fluorite CdF2 (Fm-3m)
functional: GGA-PBEsol
mean electronic relative permittivity: 2.867
long-wavelength refractive index (mean over directions): 1.693
birefringence (extraordinary less ordinary index): 0.000
lab value: electronic permittivity = 2.4 (fluorite), refractive index = 1.56 (C1 (fluorite), at 589 nm)

rhombohedral Hf3Si3N8 (No. 146), C on the N site (C_N) (next to 3 Si), site fraction 1/16
functional: HSE06@PBE
calculated gap between filled and empty levels: 2.098 eV
net spin moment of the cell: 1 μB
largest spin moment on one atom: 0.224 μB

hcp rhodium (No. 194), (0001) surface, 13.2 Å thick layer
functional: PET-OMat-S (machine-learned potential)
surface energy: 2.0 J/m²

Ge7C (P3m1), neutral C vacancy, 32-atom cell
functional: GFN1-xTB (tight binding)
density of states within about 0.4 eV of the Fermi level: 0.282 states/eV per atom

orthorhombic silver sulfide (No. 63), Br on the S site (Br_S), (001)-oriented, in-plane biaxial strain of -2.4%, 1 of 8 sites doped
functional: PBE+D3(BJ)
remark: doubtful: it includes the strain energy of another functional's geometry
substitution energy: 1.1 eV

trigonal Zr6CN5 (No. 164), neutral N vacancy defect (v_N) (site 1 of 3), cell size N_atoms = 36
functional: r²SCAN
mean outward shift of the defect site's first shell of neighbours: 0.072 Å
largest shift of a host atom: 0.087 Å

tetragonal Ta2Co (No. 140)
functional: GGA-PBEsol
density of states within about 0.2 eV of the Fermi level: 0.824 states/eV per atom

orthorhombic YSc2N3 (No. 47)
functional: PET-OMat-S (machine-learned potential)
bulk modulus: 175 GPa